Simulation summary

At the r²SCAN level, SrPt3Ge (space group P4/nmm) (remark: metallic, and in good metals electrons carry most of the heat) shows a ratio of bulk modulus to shear modulus of 2.41, a P-wave velocity VP of 4.02 km/s, a transverse speed of sound of 2.08 km/s, a Debye velocity of 2.33 km/s, a T_Debye of 258 K and a κph,min of 0.63 W/m-K.
At the r²SCAN level, rhombohedral Co2AuGe4 (space group R-3m) (remark: metallic, and in good metals electrons carry most of the heat) shows a ratio of bulk modulus to shear modulus of 2.87, a P-wave velocity VP of 4.59 km/s, a transverse speed of sound of 2.24 km/s, a Debye velocity of 2.52 km/s, a T_Debye of 301 K and a κph,min of 0.82 W/m-K.
At the r²SCAN level, MgCdSi2As4 (space group I-4) shows a ratio of bulk modulus to shear modulus of 2.00, a P-wave velocity VP of 5.08 km/s, a transverse speed of sound of 2.78 km/s, a Debye velocity of 3.10 km/s, a T_Debye of 322 K and a κph,min of 0.72 W/m-K.
According to r²SCAN, YFe2Ge2 (space group I4/mmm) (remark: metallic, and in good metals electrons carry most of the heat) has a ratio of bulk modulus to shear modulus of 1.95, a P-wave velocity VP of 5.26 km/s, a transverse speed of sound of 2.90 km/s, a Debye velocity of 3.24 km/s, a T_Debye of 377 K and a κph,min of 0.94 W/m-K.
According to r²SCAN, orthorhombic VCo5 (space group Cmmm) (remark: metallic, and in good metals electrons carry most of the heat) has a ratio of bulk modulus to shear modulus of 1.77, a P-wave velocity VP of 6.14 km/s, a transverse speed of sound of 3.48 km/s, a Debye velocity of 3.87 km/s, a T_Debye of 518 K and a κph,min of 1.5 W/m-K.
According to r²SCAN+rVV10, monoclinic ScHfTe4 (space group P2/m) (remark: metallic, and in good metals electrons carry most of the heat) has a ratio of bulk modulus to shear modulus of 1.96, a P-wave velocity VP of 2.75 km/s, a transverse speed of sound of 1.51 km/s, a Debye velocity of 1.68 km/s, a T_Debye of 161 K and a κph,min of 0.33 W/m-K.
According to r²SCAN, Zr3IrPtAuZn3 (space group P-6) (remark: metallic, and in good metals electrons carry most of the heat) has a ratio of bulk modulus to shear modulus of 2.63, a P-wave velocity VP of 4.55 km/s, a transverse speed of sound of 2.29 km/s, a Debye velocity of 2.56 km/s, a T_Debye of 294 K and a κph,min of 0.75 W/m-K.
At the r²SCAN level, Ca2Pt3AgZn4 (space group P-4m2) (remark: metallic, and in good metals electrons carry most of the heat) shows a ratio of bulk modulus to shear modulus of 4.27, a P-wave velocity VP of 3.72 km/s, a transverse speed of sound of 1.57 km/s, a Debye velocity of 1.78 km/s, a T_Debye of 199 K and a κph,min of 0.54 W/m-K.
At the r²SCAN level, tetragonal Sr2CaPd4Ge3 (space group P-4m2) (remark: metallic, and in good metals electrons carry most of the heat) shows a ratio of bulk modulus to shear modulus of 2.98, a P-wave velocity VP of 4.07 km/s, a transverse speed of sound of 1.96 km/s, a Debye velocity of 2.20 km/s, a T_Debye of 237 K and a κph,min of 0.58 W/m-K.
According to r²SCAN, tetragonal Y2Rh2Au (space group P4/mbm) (remark: metallic, and in good metals electrons carry most of the heat) has a ratio of bulk modulus to shear modulus of 3.69, a P-wave velocity VP of 4.08 km/s, a transverse speed of sound of 1.82 km/s, a Debye velocity of 2.05 km/s, a T_Debye of 225 K and a κph,min of 0.58 W/m-K.
According to r²SCAN, orthorhombic La2Mg4IrAu (space group Amm2) (remark: metallic, and in good metals electrons carry most of the heat) has a ratio of bulk modulus to shear modulus of 2.66, a P-wave velocity VP of 3.70 km/s, a transverse speed of sound of 1.85 km/s, a Debye velocity of 2.08 km/s, a T_Debye of 215 K and a κph,min of 0.50 W/m-K.
According to r²SCAN, CdUO4 (space group R-3m) has a ratio of bulk modulus to shear modulus of 3.40, a P-wave velocity VP of 5.09 km/s, a transverse speed of sound of 2.34 km/s, a Debye velocity of 2.64 km/s, a T_Debye of 338 K and a κph,min of 1.0 W/m-K.
According to r²SCAN+rVV10, AgInGa4Te8 (space group C2) has a ratio of bulk modulus to shear modulus of 1.83, a P-wave velocity VP of 3.19 km/s, a transverse speed of sound of 1.80 km/s, a Debye velocity of 2.00 km/s, a T_Debye of 188 K and a κph,min of 0.38 W/m-K.
According to r²SCAN+rVV10, monoclinic Ag2CdSiTeSe3 (space group Cm) has a ratio of bulk modulus to shear modulus of 3.57, a P-wave velocity VP of 3.43 km/s, a transverse speed of sound of 1.55 km/s, a Debye velocity of 1.74 km/s, a T_Debye of 174 K and a κph,min of 0.41 W/m-K.
According to r²SCAN+rVV10, C12H10Li2N4O10 (space group P21/m) has a ratio of bulk modulus to shear modulus of 2.15, a P-wave velocity VP of 5.17 km/s, a transverse speed of sound of 2.77 km/s, a Debye velocity of 3.09 km/s, a T_Debye of 443 K and a κph,min of 1.4 W/m-K.
According to r²SCAN, HfNiRu2B (space group P4/mmm) (remark: metallic, and in good metals electrons carry most of the heat) has a ratio of bulk modulus to shear modulus of 1.92, a P-wave velocity VP of 5.96 km/s, a transverse speed of sound of 3.31 km/s, a Debye velocity of 3.68 km/s, a T_Debye of 466 K and a κph,min of 1.3 W/m-K.